- amorphous TiO$_{2}$ network, reaction Ti-O + CH3OH → Ti-OCH3 + H-O of one molecule with one Ti-O bond, in the product, at one 1.93 Å Ti–O bond picked for a low product, with the attacked Ti bonded to 5 O, and the leaving O to 2 Ti at 155° to the bond: r2SCAN+rVV10 (remark: a learned potential made the glass; other bonds change too; the attacked bond doesn't fully break) internuclear distance r between the attacked titanium and the leaving oxygen 2.26 angstrom, distance from the molecule-derived O to the attacked Ti site 1.99 angstrom, O(molecule)–H(transferred) distance 3.64 angstrom, distance d(O–H) between the leaving and transferred atoms 0.98 angstrom
- amorphous SrTiO$_{3}$ network, reaction Ti-O + H2 → Ti-H + H-O of one molecule with one Ti-O bond, at one 1.74 Å bond picked as typical, with the attacked Ti bonded to 5 O, and the leaving O to 1 Ti and 3 Sr at angles of 111°, 127° and 142° to the bond, with the molecule beside it, before it reacts: r2SCAN+rVV10 (remark: a learned potential made the glass; other bonds change too) internuclear distance r between the attacked titanium and the leaving oxygen 1.75 angstrom, distance between the attacked Ti and the attacking H of the molecule 3.14 angstrom, r(attacking H···transferred H) 0.76 angstrom, distance d(O–H) between the leaving and transferred atoms 2.17 angstrom